DFT results

Within LDA, In2SbAs (P4/mmm) (1 + 1 superlattice) is found to have an electronic DOS in a window of about ±0.4 eV centered on the Fermi energy of 0.569 states/eV per atom.
Within PBEsol, ordered Nb2Se1.5S1.5 (Pm) (1/1 superlattice) (remark: doubtful: the cell's symmetry or starting geometry may have kept it from a lower structure) is found to have an electronic DOS in a window of about ±0.4 eV centered on the Fermi energy of 0.459 states/eV per atom.
Hf2CoIrNi2Si6 (R3m) (1 + 1 superlattice) was studied in PBEsol, where its electronic DOS in a window of about ±0.4 eV centered on the Fermi energy equals 0.347 states/eV per atom.
Within r2SCAN, intermetallic CuIrAl4 (Pmmn) (2/2 superlattice) is found to have an electronic DOS in a window of about ±0.4 eV centered on the Fermi energy of 0.388 states/eV per atom.
Within MS0, Ag2YbLiSbP (P-3m1) (2/2 superlattice) is found to have an electronic DOS in a window of about ±0.4 eV centered on the Fermi energy of 0.153 states/eV per atom.
Fe2InS2 (iron indium sulfide) (I4/mmm) was studied in vdW-DF2, where its electronic DOS in a window of about ±0.4 eV centered on the Fermi energy equals 0.434 states/eV per atom.
HfTiAs (hafnium titanium arsenide) (Cmm2) (2/2 superlattice) was studied in r2SCAN, where its electronic DOS in a window of about ±0.4 eV centered on the Fermi energy equals 0.626 states/eV per atom.
Within HSE06, ordered LaNiSnSi0.5Ge0.5 (Amm2) (1/1 superlattice) is found to have an electronic DOS in a window of about ±0.4 eV centered on the Fermi energy of 0.306 states/eV per atom.